DFT results

When the reaction CH3NH2* → CH2NH2* + H* on Ni(111) is calculated with harmonic transition-state theory on r2SCAN+rVV10//rev-vdW-DF2 (remark: the same calculation in rev-vdW-DF2 missed its lab check on barriers), the log10 of the rate constant of the forward reaction in s⁻¹ at 200 °C is 4.2, the log10 of the rate constant of the forward reaction in s⁻¹ at 300 °C is 5.6, the log10 of the rate constant of the forward reaction in s⁻¹ at 400 °C is 6.6, the log10 of the reverse rate constant in s⁻¹ at 300 °C, per site at unit coverages is 6.6 and the reactive sticking coefficient at 300 °C (log10) is -0.8. We ran harmonic transition-state theory on optB88-vdW//rev-vdW-DF2 on the reaction Ru(CH3)(CO)* → Ru(CO)* + CH3* on Ru(0001) (remark: the same calculation in rev-vdW-DF2 missed its lab check on barriers) and found that its log10 of the rate constant of the forward reaction in s⁻¹ at 200 °C is 7.2, its log10 of the rate constant of the forward reaction in s⁻¹ at 300 °C is 8.1, its log10 of the rate constant of the forward reaction in s⁻¹ at 400 °C is 8.7 and its log10 of the reverse rate constant in s⁻¹ at 300 °C, per site at unit coverages is 9.8. We ran harmonic transition-state theory on rev-vdW-DF2 on the reaction CO* → C* + O* on Al/Ni-terminated NiAl(110) precovered with 8.5 CO per nm² (0.94 nm² cell) (remark: this method missed its lab check on clean surfaces' barriers; the barrier may be too high, as the path starts above the reactants' lowest state; the saddle has no imaginary mode on a rigid slab; the surface itself rearranges; the saddle is mainly another motion than the bond's breaking) and found that its log10 of the rate constant of the forward reaction in s⁻¹ at 200 °C is -6.9, its log10 of the rate constant of the forward reaction in s⁻¹ at 300 °C is -3.6, its log10 of the rate constant of the forward reaction in s⁻¹ at 400 °C is -1.4 and its log10 of the reactive sticking coefficient at 300 °C, neglecting site blocking by the layer is -16.9. We ran harmonic transition-state theory on RPBE//rev-vdW-DF2 on the bond scission of adsorbed CHOH that gives HCO* and H* on rhodium (111) and found that its log10 of the rate constant of the forward reaction in s⁻¹ at 200 °C is 9.6, its log10 of the rate constant of the forward reaction in s⁻¹ at 300 °C is 10.3, its log10 of the rate constant of the forward reaction in s⁻¹ at 400 °C is 10.8 and its log10 of the reverse rate constant in s⁻¹ at 300 °C, per site at unit coverages is 6.4. When the bond scission of adsorbed CH2CHCHCCH2 that gives CH2CCHCCH2* and H* on molybdenum (111) is calculated with harmonic transition-state theory on RPBE//rev-vdW-DF2, the log10 of the rate constant of the forward reaction in s⁻¹ at 200 °C is 8.5, the log10 of the rate constant of the forward reaction in s⁻¹ at 300 °C is 9.3, the log10 of the rate constant of the forward reaction in s⁻¹ at 400 °C is 9.9, the log10 of the reverse rate constant in s⁻¹ at 300 °C, per site at unit coverages is 6.0 and the reactive sticking coefficient at 300 °C (log10) is 0.0. We ran harmonic transition-state theory on optB88-vdW//rev-vdW-DF2 on the loss of one H atom from adsorbed CH3CN to the N/Ti-terminated TiN(100) surface, leaving CH2CN* and H* (remark: the same calculation in rev-vdW-DF2 missed its lab check on barriers) and found that its log10 of the rate constant of the forward reaction in s⁻¹ at 200 °C is 1.7, its log10 of the rate constant of the forward reaction in s⁻¹ at 300 °C is 3.5, its log10 of the rate constant of the forward reaction in s⁻¹ at 400 °C is 4.7, its log10 of the reverse rate constant in s⁻¹ at 300 °C, per site at unit coverages is 3.3 and its reactive sticking coefficient at 300 °C (log10) is -5.8. When the reaction NH* → H* + N* on Ir(111) is calculated with harmonic transition-state theory on RPBE//rev-vdW-DF2, the log10 of the rate constant of the forward reaction in s⁻¹ at 200 °C is 2.1, the log10 of the rate constant of the forward reaction in s⁻¹ at 300 °C is 4.1, the log10 of the rate constant of the forward reaction in s⁻¹ at 400 °C is 5.5 and the log10 of the reverse rate constant in s⁻¹ at 300 °C, per site at unit coverages is 4.7. We ran harmonic transition-state theory on r2SCAN+rVV10//rev-vdW-DF2 on the reaction CH2CCH* → CH2C* + CH* on Si/Ti-terminated C54-TiSi2(131) (axes a < b < c) (remark: the same calculation in rev-vdW-DF2 missed its lab check on barriers; a much lower path may exist) and found that its log10 of the rate constant of the forward reaction in s⁻¹ at 200 °C is 0.3, its log10 of the rate constant of the forward reaction in s⁻¹ at 300 °C is 2.6, its log10 of the rate constant of the forward reaction in s⁻¹ at 400 °C is 4.2 and its log10 of the reverse rate constant in s⁻¹ at 300 °C, per site at unit coverages is 1.9.